First-principles data

Within PBEsol, Al4Cu3Pt in Im-3m (remark: doubtful: two programs disagree under PBEsol) is found to have a real part of the complex refractive index at 193 nm of 1.427. Within PBEsol, a neutral N vacancy (next to 2 Ga and 2 In) in In2GaAlN4 in Amm2 (32-atom cell, from the pure elements) is found to have a defect formation enthalpy ΔH_f of 2.14 eV. Within BEEF-vdW, the (11-20) Ti4C2SSe surface in P-6m2 (8.0 Å film) (remark: doubtful: it includes the strain energy of another functional's geometry) is found to have a surface formation energy of 2.05 J m-2. An atomically thin sheet of GeSSe in P21/c (1 layer) was studied in r2SCAN+rVV10, where its calculated band-gap energy equals 2.63 eV.